{"formula": "ordered Mg0.5Zn0.5SiP2", "sg": "No. 82", "xc": "the study of doping limits (r²SCAN, against HSE06's band edges)", "E_C − E_F at the n-type doping limit [eV]": -0.16, "p-type dopability limit above the valence band edge [eV]": 0.51, "doping limit (lesser of n-type and p-type) [eV]": -0.16}
{"formula": "defect chalcopyrite ZnGa2S4", "xc": "the study of doping limits (r²SCAN+rVV10, against HSE06's band edges)", "E_C − E_F at the n-type doping limit [eV]": 0.82, "p-type dopability limit above the valence band edge [eV]": 1.11}
{"formula": "Ge2ON2", "sg": "Cmc21", "xc": "the study of doping limits (r²SCAN, against HSE06's band edges)", "E_C − E_F at the n-type doping limit [eV]": 0.05, "p-type dopability limit above the valence band edge [eV]": 1.77}
{"formula": "cesium platinum selenide (CsPt2Se3)", "sg": "No. 166", "xc": "the study of doping limits (r²SCAN+rVV10, against HSE06's band edges)", "E_C − E_F at the n-type doping limit [eV]": -0.26}
{"formula": "Cu2CdSiTeSe3", "sg": "No. 8", "xc": "the study of doping limits (r²SCAN+rVV10, against HSE06's band edges)", "E_C − E_F at the n-type doping limit [eV]": 0.68, "p-type dopability limit above the valence band edge [eV]": 0.02}
{"formula": "spinel Y2CdSe4", "xc": "the study of doping limits (r²SCAN+rVV10, against HSE06's band edges)", "E_C − E_F at the n-type doping limit [eV]": -0.807, "p-type dopability limit above the valence band edge [eV]": 0.37}
{"formula": "Ga2GeSe", "sg": "No. 122", "xc": "the study of doping limits (r²SCAN+rVV10, against HSE06's band edges)", "E_C − E_F at the n-type doping limit [eV]": 0.22, "p-type dopability limit above the valence band edge [eV]": 0.12, "doping limit (lesser of n-type and p-type) [eV]": 0.12}
{"formula": "LiBC", "sg": "No. 194", "xc": "the study of doping limits (r²SCAN+rVV10, against HSE06's band edges)", "E_C − E_F at the n-type doping limit [eV]": -1.05, "p-type dopability limit above the valence band edge [eV]": -0.66}
{"formula": "sodium thulium telluride (NaTmTe2)", "sg": "No. 166", "xc": "the study of doping limits (r²SCAN+rVV10, against HSE06's band edges)", "E_C − E_F at the n-type doping limit [eV]": -0.60, "p-type dopability limit above the valence band edge [eV]": -0.19}
{"formula": "tetragonal BaWO4", "xc": "the study of doping limits (r²SCAN, against HSE06's band edges)", "E_C − E_F at the n-type doping limit [eV]": 0.87, "p-type dopability limit above the valence band edge [eV]": 1.36, "doping limit (lesser of n-type and p-type) [eV]": 0.87}
{"formula": "KYTe2", "sg": "R-3m", "xc": "the study of doping limits (r²SCAN+rVV10, against HSE06's band edges)", "E_C − E_F at the n-type doping limit [eV]": -0.77, "p-type dopability limit above the valence band edge [eV]": -0.32, "doping limit (lesser of n-type and p-type) [eV]": -0.77}
{"formula": "ordered In0.75Ga0.25N", "sg": "No. 8", "xc": "the study of doping limits (r²SCAN, against HSE06's band edges)", "E_C − E_F at the n-type doping limit [eV]": -2.29, "p-type dopability limit above the valence band edge [eV]": 0.48, "max(n-type doping limit below CBM, p-type doping limit above VBM) [eV]": 0.48}